Calculated properties

[r2SCAN meta-GGA] rhombohedral Sc4Rh2Pd (space group R-3m): imaginary dielectric function ε_2 (interband only) at 3 eV = 8.8, imaginary dielectric function ε_2 (interband only) at 5 eV = 12
[r2SCAN meta-GGA] Zr2IrPdCu2Al2 (space group P-4m2): real permittivity ε′ at 633 nm = 5.9, imaginary part of the dielectric function at 633 nm = 12
[r2SCAN meta-GGA] tetragonal La2Ni2Cu (space group P4/mbm): volume = 21 Å3/atom
[r²SCAN+U] triclinic Mo2(PO4)3 (space group P1): energy above the hull (EAH) = 16 meV per atom, crystal density = 3.32 g/cm^3
[r2SCAN meta-GGA] tetragonal YNi4Sn6 (space group I-42m): CIELAB lightness L* = 79, CIE 1976 a* coordinate = 0.00, b* = 2, C* value in CIELAB color space = 2
[r²SCAN+U] tetragonal Mg14CoMnO16 (space group P4/mmm): rate of change of the band gap with pressure = -21.5 meV/GPa, calculated derivative of the band gap with respect to ln V = 3.60 eV, logarithmic derivative of the magnetic moment with respect to volume = 0.04, inverse volume compressibility = 168 GPa
[r²SCAN+rVV10] Ba3Rh4Sb4 (space group Immm): ρλ product along the least favorable axis = 83.3 ×10⁻¹⁶ Ω m², current spin polarization = 24 %
[r2SCAN meta-GGA] tetragonal SrPdIn2Ge (space group I4mm): n(Pd 4d) per atom summed over filled states = 9.4, Pd 4d-band center vs. E_F (occupied states) = -3.22 eV, n(In 5s) per atom summed over filled states = 1.2, In 5s-band center vs. E_F (occupied states) = -5.61 eV, n(In 5p) per atom summed over filled states = 2.1, In 5p-band center vs. E_F (occupied states) = -3.29 eV
[r2SCAN meta-GGA] TiZn (space group P4/mmm): shear modulus = 66.1 GPa, Young's modulus (Y) = 167 GPa, ν = 0.26, crystal density = 6.12 g/cm^3, inverse volume compressibility = 115 GPa, universal anisotropy index A^U = 1.5
[r2SCAN meta-GGA] hexagonal BaAl3 (space group P63/mmc): Al quadrupolar coupling magnitude = 1.65 MHz, highest NQR transition frequency for Al = 0.480 MHz
[r²SCAN+rVV10] rhombohedral NaGeP (space group R3m): valence-band hole effective mass within the ab plane = 3.9 m₀, m_h* along c = 0.16 m₀
[r2SCAN meta-GGA] monoclinic AgPdS4 (space group P2/c): average Bader volume of Ag = 18.6 Å^3, average Bader volume of Pd = 18.0 Å^3, average Bader volume of S = 20.8 Å^3
[r2SCAN meta-GGA] Nb2VSi6 (space group C222): V_zz(Nb) = -2.98 ×10²¹ V/m², EFG asymmetry (Nb) = 0.44, Nb quadrupolar coupling magnitude = 23.0 MHz, highest NQR transition frequency for Nb = 3.78 MHz, V_zz(V) = 2.41 ×10²¹ V/m², EFG asymmetry (V) = 0.60
[r2SCAN meta-GGA] ScHf4In5 (space group P4/mmm): average Sc Bader charge = 1.20 e, average Hf Bader charge = 0.79 e, average In Bader charge = -0.87 e
[r2SCAN meta-GGA] orthorhombic ReFeP (space group Pnma): stiffness matrix element C11 = 496 GPa, stiffness matrix element C12 = 191 GPa, stiffness matrix element C13 = 250 GPa, stiffness matrix element C22 = 520 GPa, stiffness matrix element C23 = 165 GPa, stiffness matrix element C33 = 597 GPa
[r2SCAN meta-GGA] TiFe6Ga (space group P4/mmm): m(Ti) = -0.94 μB, m(Ga) = -0.14 μB